According to r²SCAN+rVV10, orthorhombic Ba₂CrThTe₇ [Pnma, #62] has a calculated bandgap energy of 0.00 eV. According to GW (G0W0 from r²SCAN), tilasite (CaMg(AsO₄)F) has a calculated bandgap energy of 7.78 eV. According to DFT-HSE06, Na2NiCl2F2 [C2/m] has a calculated bandgap energy of 4.67 eV. According to DFT-r2SCAN, Bi2Ga2Al2O9 [Pbam] has a calculated bandgap energy of 3.25 eV. At the DFT-HSE06 level, monoclinic Li₂PbSiSeS₃ [Cm, #8] shows a calculated bandgap energy of 2.80 eV. According to DFT-HSE06, trigonal CsTlTiBr₆ [P312, #149] has a calculated bandgap energy of 2.37 eV. At the DFT-HSE06 level, triclinic NaC₄N₃ [P-1, #2] shows a calculated bandgap energy of 4.91 eV. According to DFT-r2SCAN, monoclinic BaAu₁₁Ga [C2/m, #12] has a calculated bandgap energy of 0.00 eV. At the DFT-HSE06 level, trigonal PbLaInCl₆ [P-31c, #163] shows a calculated bandgap energy of 4.32 eV. According to r²SCAN+rVV10, Sr4N2Br [R-3m] has a calculated bandgap energy of 0.00 eV. At the DFT-r2SCAN level, orthorhombic Cu₂NiSiS₄ [Fmm2, #42] shows a calculated bandgap energy of 0.00 eV. According to DFT-HSE06, monoclinic LiTlZnBr₄ [P2₁/m, #11] has a calculated bandgap energy of 4.67 eV. At the DFT-HSE06 level, CaPdPb [Pnma] shows a calculated bandgap energy of 0.00 eV. At the DFT-HSE06 level, tetragonal Cr₂Pu₃N₆ [I4/mmm, #139] shows a calculated bandgap energy of 0.00 eV. In experiments on Pt0.5Ni0.5 (alloy, disordered fcc, Fm-3m), the band gap is 0 eV (a metal, no gap). According to DFT-HSE06, triclinic NiPt [P1, #1] has a calculated bandgap energy of 0.00 eV. At the DFT-HSE06 level, La5Bi4As [I4/mmm] shows a calculated bandgap energy of 0.00 eV. At the DFT-HSE06 level, cubic TiCoPtGa [F-43m, #216] shows a calculated bandgap energy of 0.00 eV. According to DFT-HSE06, monoclinic MnFe₃(PO₄)₄ [Pc, #7] has a calculated bandgap energy of 3.39 eV. At the DFT-HSE06 level, cubic Rb₃TeO₄F [P-43m, #215] shows a calculated bandgap energy of 5.10 eV. At the r²SCAN+rVV10 level, orthorhombic RbCaAlS₃ [Cmcm, #63] shows a calculated bandgap energy of 3.05 eV. At the DFT-HSE06 level, C2H8AsNO3 [P21] shows a calculated bandgap energy of 5.34 eV. According to DFT-r2SCAN, tetragonal Zr₉Pt₁₁ [I4/m, #87] has a calculated bandgap energy of 0.00 eV. According to DFT-r2SCAN, CaMg4Au2 [P42/mnm] has a calculated bandgap energy of 0.00 eV. At the DFT-r2SCAN level, orthorhombic ZrNbB₄ [Immm, #71] shows a calculated bandgap energy of 0.00 eV. At the r²SCAN+U level, triclinic MgNb₄VO₁₂ [P1, #1] shows a calculated bandgap energy of 1.08 eV. According to DFT-HSE06, monoclinic Na₂ScPaSe₄ [P2/m, #10] has a calculated bandgap energy of 0.00 eV. According to DFT-HSE06, trigonal RbGeVI₆ [P312, #149] has a calculated bandgap energy of 1.34 eV. At the DFT-HSE06 level, BaMgZn2Si2 [P-3m1] shows a calculated bandgap energy of 0.00 eV. At the DFT-HSE06 level, MgNiCo5O12 [P1] shows a calculated bandgap energy of 2.51 eV. At the DFT-HSE06 level, BaAg2SiSe2S2 [C2] shows a calculated bandgap energy of 1.59 eV. At the DFT-HSE06 level, Co2Pt2O7 [Fd-3m] shows a calculated bandgap energy of 0.00 eV. At the DFT-r2SCAN level, rhombohedral BaNiCuGa [R3m, #160] shows a calculated bandgap energy of 0.00 eV.